We ran GGA-PBE on the (10-11) face of cobalt aluminide (R-3m, no. 166) (7.0 Å film) (remark: doubtful) and found that its spin polarization near the Fermi level is -28.23 %.
When neutral N at an interstitial site (N_i) in Ir3Fe (Pm-3m, no. 221) (32-atom cell) is calculated with GGA-PBEsol, the spin polarization near the Fermi level is 2.96 %.
We ran GGA-PBEsol on a (111) thin film of iron (about 12 Å thick, with Mn for the outermost Fe) and found that its spin polarization near the Fermi level is 19.08 % and its maximum atom-resolved spin moment is 3.316 Bohr magnetons.
When Co incorporated on the Au sublattice (Co_Au) in AuNi7 (Fm-3m, no. 225) (1 in 4) is calculated with GGA-PBEsol (remark: doubtful), the spin polarization near the Fermi level is -62.06 % and the total spin moment per cell is 17.75 Bohr magnetons.
We ran GGA-PBEsol on Co substituting for Cu in Cu (Fm-3m) (1 in 27) (remark: doubtful) and found that its spin polarization near the Fermi level is -21.40 %, its total spin moment per cell is 0.616 Bohr magnetons and its maximum atom-resolved spin moment is 0.708 Bohr magnetons.
We ran LDA on the (11-20) face of CuRh (P-6m2, no. 187) (5.3 Å film) (remark: doubtful) and found that its spin polarization near the Fermi level is -11.01 % and its maximum atom-resolved spin moment is 0.572 Bohr magnetons.
When the (100) face of CoFeMn (I4mm, no. 107) (5.6 Å film) is calculated with GGA-PBEsol, the spin polarization near the Fermi level is -19.36 %.
When Se incorporated on the Br sublattice (Se_Br) in potassium hexabromoosmate (Fm-3m, no. 225) (1 in 24) is calculated with r²SCAN, the spin polarization near the Fermi level is -47.37 %, the total spin moment per cell is 6.789 Bohr magnetons and the maximum atom-resolved spin moment is 1.567 Bohr magnetons.
When Cu4Ag3Ni (Cm, no. 8) is calculated with GGA-PBEsol (remark: doubtful), the spin polarization near the Fermi level is -4.34 % and the maximum atom-resolved spin moment is 0.082 Bohr magnetons.
We ran GGA-PBEsol on a sheet of VSnSe2S2 and found that its spin polarization near the Fermi level is 33.54 % and its maximum atom-resolved spin moment is 0.567 Bohr magnetons.
When the (110) surface of L10 NiFe (P4/mmm) (7.1 Å film) is calculated with LDA (remark: doubtful), the spin polarization near the Fermi level is -64.48 %.
When PdNi (P4mm, no. 99) is calculated with GGA-PBEsol (remark: doubtful: the average over energy may be far from the value at the Fermi level itself, and can even change the other way), the spin polarization near the Fermi level is -54.65 %.
When a neutral O vacancy (Vac_O) (site 2 of 3) in VTi3O8 (Cmmm, no. 65) (24-atom cell) is calculated with r²SCAN (remark: doubtful: the average over energy may be far from the value at the Fermi level itself, and can even change the other way), the spin polarization near the Fermi level is 75.79 %.
We ran GGA-PBE on the (11-20) face of FeMnTe2 (P-3m1, no. 164) (6.2 Å film) (remark: doubtful) and found that its spin polarization near the Fermi level is -25.76 %.
We ran r2SCAN+rVV10 on an atomically thin sheet of SnVSe4 (C2/m, no. 12) (2 layers) (remark: doubtful) and found that its spin polarization near the Fermi level is 64.32 %.
When the (110) face of L10 PtCo (9.4 Å film) is calculated with GGA-PBE (remark: doubtful), the spin polarization near the Fermi level is -68.39 %.